compound & space group & system & theory & remark & result \\
\hline
rhombohedral Mg$_{2}$SnGeO$_{6}$ & R3, no. 146 & - & DD-PBE0 & - & computed minimum vertical band gap 6.264 eV \\
PdSn2 & I4/mcm & - & HSE06 hybrid DFT & - & average DOS within approximately ±0.2 eV of the Fermi level 0.367 states/eV per atom \\
Tl2Pb2S3 & C2/m & - & r2SCAN+rVV10 & - & E$_{form}$ -0.6 eV per atom \\
hexagonal LaPtZn & P6$_{3}$/mmc, no. 194 & - & DFT (PBEsol) & - & E$_{form}$ -0.8 eV per atom \\
triclinic Hg$_{2}$Cd$_{2}$Se$_{2}$TeS & P1, no. 1 & - & DFT (PBEsol) & - & computed energy gap 0.0 eV \\
PtCl3I & C2/m & (001) plane strained biaxially by -2.4% & DFT-LDA & - & computed minimum vertical band gap 0.487 eV \\
monoclinic Y$_{4}$SeS$_{3}$Te$_{2}$ & C2, no. 5 & - & DFT (PBEsol) & doubtful & electron effective mass m* 0.37 m₀ \\
hexagonal Ba$_{2}$CaCl$_{6}$ & P-62m, no. 189 & - & DFT (PBEsol) & - & V/N 26 Å³ per atom \\
trigonal GaSnSe$_{3}$ & P-31m, no. 162 & +0.75% biaxial strain in the (0001) plane & HSE06+D3(BJ) & - & V/N 25 Å³ per atom \\
monoclinic KNaAg$_{2}$C$_{4}$N$_{4}$ & P2/m, no. 10 & - & HSE06 hybrid DFT & - & frequency of the lowest Γ-point optical mode (negative values denote imaginary frequencies) 24.57 1/cm \\
tetragonal In$_{4}$BiSb$_{3}$ & I4mm, no. 107 & at 0.5 GPa & HSE06 hybrid DFT & - & average DOS within approximately ±0.2 eV of the Fermi level 0.216 states/eV per atom \\
Cr3Si-type Ta$_{3}$Pt & - & - & DFT (PBEsol) & - & Hill-averaged Poisson ratio 0.313; speed of sound (longitudinal, polycrystalline) 4.602 km s⁻¹; transverse sound velocity v$_{t}$ of the polycrystalline aggregate 2.400 km s⁻¹; elastic Debye temperature θ$_{D}$ 311.3 K \\
tetragonal GeSi$_{3}$O$_{8}$ & P-4, no. 81 & - & DFT (PBEsol) & - & E$_{form}$ -2.5 eV per atom \\
monoclinic Cs$_{2}$Zn$_{2}$AsP & C2/m, no. 12 & - & DFT (PBEsol) & - & hole eff. mass (directional harmonic avg.) 0.142 m₀; G$_{VRH}$ 24.07 GPa; E$_{Hill}$ 58.96 GPa; maximum phonon frequency at Γ (simulation cell) 318.5 1/cm; mixing enthalpy with respect to P63/mmc CsZnP and P63/mmc CsZnAs 1.832 meV/atom; Hill-averaged Poisson ratio 0.225 \\
rhombohedral Mg$_{2}$Pt$_{3}$Si & R-3m, no. 166 & - & DFT (PBEsol) & - & frequency of the lowest Γ-point optical mode (negative values denote imaginary frequencies) -45.30 1/cm \\
tetragonal BaSnN$_{2}$ & I-42d, no. 122 & - & HSE06 hybrid DFT & - & crystal density 6.400 g cm⁻³; average nearest-neighbor distance 2.239 Å; lattice parameter a 6.087 Å; cell parameter along the c axis 7.956 Å; average distance from the Ba site to its 4 nearest neighbors 2.739 Å \\
Na2LaBiS4 & P2/m & +1.5% uniaxial strain along [100], other dimensions held & DD-r2SCANH & - & computed energy gap 3.0 eV \\
trigonal ZrVBr$_{6}$ & P-31m, no. 162 & at 4.5 GPa & rVV10 & - & V/N 26 Å³ per atom \\
triclinic Mg$_{4}$Cd$_{2}$TeSe$_{5}$ & P1, no. 1 & - & vdW-DF3-opt1 & - & V/N 28 Å³ per atom \\
B2PN & I-42d & - & r2SCAN meta-GGA & - & elastic constant C$_{13}$ 115.0 GPa; elastic constant C$_{33}$ 483.8 GPa; elastic constant C$_{44}$ 265.3 GPa; Hill-averaged Poisson ratio 0.133; empirical Vickers hardness estimate 35.71 GPa; speed of sound (longitudinal, polycrystalline) 13.18 km s⁻¹ \\
WTiMo2Te8 & Pmm2 & at 1.5 gigapascals & HSE03+SOC & - & computed energy gap 0.0 eV \\
trigonal Mo$_{3}$TiC$_{2}$Sn$_{2}$ & P3m1, no. 156 & - & TM & - & E$_{form}$ -0.3 eV per atom \\
rhombohedral Al$_{5}$P$_{3}$As$_{2}$ & R3m, no. 160 & - & r2SCAN meta-GGA & - & V/N 21 Å³ per atom \\
In3BP4 & P-4m2 & - & MS0 & - & E$_{form}$ 0.0 eV per atom \\
orthorhombic RbKPdBr$_{4}$ & Pmmm, no. 47 & +2.25% shear strain between [001] and [100] & r2SCAN meta-GGA & - & average nearest-neighbor distance 2.741 Å; minimum distance from Rb to its nearest neighbors 3.488 Å; maximum first-shell Rb–neighbour separation r$_{max}$ 3.536 Å \\
Cs3Sc2AlSb3H3 & R3 & - & r2SCAN meta-GGA & doubtful & electron effective mass m* 1.29 m₀ \\
cubic ZrSn$_{6}$ & Fm-3m, no. 225 & on the lattice of ZrIn6 & AM05 & doubtful: the k-mesh, or the interpolation on it, may be too coarse & average DOS within approximately ±0.2 eV of the Fermi level 0.661 states/eV per atom \\
NbVRu2 & P4/mmm & - & DFT-LDA & - & E$_{form}$ -0.1 eV per atom \\
monoclinic SnPb$_{2}$SiO$_{8}$ & C2/m, no. 12 & - & r2SCAN meta-GGA & - & average distance from the Pb site to its 6 nearest neighbors 2.151 Å \\
tetragonal K$_{2}$Na$_{2}$SSe & P4mm, no. 99 & - & PET-OMat-S (machine-learned potential) & - & frequency of the lowest Γ-point optical mode (negative values denote imaginary frequencies) 74.50 1/cm \\
monoclinic Ge$_{2}$BiInSe$_{5}$ & Cm, no. 8 & - & HSE06 hybrid DFT & - & E$_{form}$ -0.3 eV per atom \\
trigonal Pt$_{2}$AgGa$_{2}$ & P-3m1, no. 164 & - & r2SCAN meta-GGA & without LO-TO splitting & maximum zone-center phonon frequency (no LO-TO splitting) 204 1/cm \\